K2NaCl3 (space group P-3m1), (11-20) surface, 8.6 Å film by PBE+D3(BJ) -> calculated smallest direct gap 4.365 eV
(111) manganese surface (space group Fm-3m), slab thickness = 6.1 Å by PBE (remark: doubtful) -> surface energy 2.7 J/m2
magnesium chromite (space group I4_1/amd), neutral vacant O site, pure-element reservoirs, 28-atom supercell by r2SCAN -> formation energy 5.7 eV
TiCu, (100)-oriented slab, thickness ≈ 8 Å, Co substituted for the outermost Cu by PBE -> work function 3.8 eV